Calculated properties

According to r²SCAN+rVV10, Cs₂LiCuCl₆ (space group I4/mmm) has a ΔHf of -1.65 eV atom⁻¹.
According to r2SCAN, Zr₆OS (space group R3̄) has a ΔHf of -1.18 eV atom⁻¹.
According to r2SCAN, Heusler TbAg₂In has a ΔHf of -0.43 eV atom⁻¹.
According to r2SCAN, Fe₅Ni₂ (space group I4/mmm) has a ΔHf of -0.03 eV atom⁻¹.